Calculated properties

The band of the wag of AsH2 bonded to Si (one mode per cell) at the reacting site after the step AsH3(g) → AsH2* + H* (at neighbouring atoms of two dimers in one row (bare Si and bare Ge)) on bare Si(001)-2×1 (2.4 nm² cell) was studied in r2SCAN+rVV10 (remark: the product may have lower forms), where its harmonic wavenumber equals 584 1/cm and its harmonic wavenumber ν̃ of the deuterated analogue (D instead of H) equals 435 1/cm.